We ran PBE on a neutral In vacancy (V<sub>In</sub>) (next to 3 As and 1 P) in In<sub>3</sub>PAs<sub>2</sub> (space group P3m1, #156) (supercell size: 24 atoms) and found that its average outward displacement of the defect's nearest neighbors is -0.254 angstrom and its maximum host-atom displacement is 0.268 angstrom.
When a neutral Au vacancy (V<sub>Au</sub>) (next to 4 Cd and 8 Ni) in Ni<sub>3</sub>Au<sub>2</sub>Cd<sub>3</sub> (space group Pmmm, #47) (supercell size: 32 atoms) is calculated with PBE, the average outward displacement of the defect's nearest neighbors is -0.050 angstrom and the maximum host-atom displacement is 0.413 angstrom.
We ran PBEsol on a neutral Sn vacancy in RbSn2AsBr2 (space group P-6m2) (24-atom cell) and found that its average outward displacement of the defect's nearest neighbors is -0.077 angstrom and its maximum host-atom displacement is 0.931 angstrom.
We ran PBEsol on a neutral Ta-on-Nb antisite in TaNbN2 (space group P-6m2) (36-atom cell) and found that its average outward displacement of the defect's nearest neighbors is -0.012 angstrom and its maximum host-atom displacement is 0.013 angstrom.